## TiNb₂TaC₄ (P2/m, No. 10)
DFT-PBE results
energy of formation: -0.73 eV/atom

## ZrTiO4 (Pmma)
DFT-PBEsol results
mean electron mass: 0.71 m_e